## HfMoGe in Pnma, (100) plane strained biaxially by +1.5%
r2SCAN meta-GGA results
softest optical mode frequency at q = 0 (negative if unstable): 81.57 1/cm

## RhPdCuAl in F-43m, under 6 GPa
HSE06 hybrid DFT results
softest optical mode frequency at q = 0 (negative if unstable): 192.8 1/cm

## Y2PtCd in Fm-3m
DFT (PBEsol) results
softest optical mode frequency at q = 0 (negative if unstable): 36.64 1/cm

## YCoZnAl2 in I4mm
r2SCAN meta-GGA results
softest optical mode frequency at q = 0 (negative if unstable): 111.2 1/cm

## ordered In0.4Al0.6As0.6Sb0.4 in R3m
PET-OMat-S (machine-learned potential) results
softest optical mode frequency at q = 0 (negative if unstable): 28.76 1/cm

## KLuTe2 in R-3m
AM05 results
softest optical mode frequency at q = 0 (negative if unstable): 88.56 1/cm

## Ta2AlC MAX phase, (11-20) plane strained biaxially by -3%
HSE06 hybrid DFT results
softest optical mode frequency at q = 0 (negative if unstable): 72.31 1/cm

## V2Fe in P-3m1, on the lattice of V2Ru
HSE06 hybrid DFT results
softest optical mode frequency at q = 0 (negative if unstable): 211.1 1/cm

## Al3As2Sb in I-4m2, under 4 GPa
r2SCAN meta-GGA results
softest optical mode frequency at q = 0 (negative if unstable): 70.50 1/cm
direction-averaged lattice contribution to the thermal conductivity at 300 K: 45.57 W/(m K)
lattice thermal conductivity κ⊥ (normal to c) at 300 K: 51.49 W/(m K)
average κL at 300 K (isotopically pure): 46.27 W/(m K)

## L21 Co2FeAl, uniaxial [111] strain of -0.75%
r2SCAN meta-GGA results
softest optical mode frequency at q = 0 (negative if unstable): 255.1 1/cm

## InBiO4 in P2/c, (001) plane strained biaxially by +1.5%
PET-OMAD-S (machine-learned potential) results
softest optical mode frequency at q = 0 (negative if unstable): 101.7 1/cm

## Ni3In in Pm-3m, +2% uniaxial strain along [110]
DFT (PBEsol) results
softest optical mode frequency at q = 0 (negative if unstable): 124.4 1/cm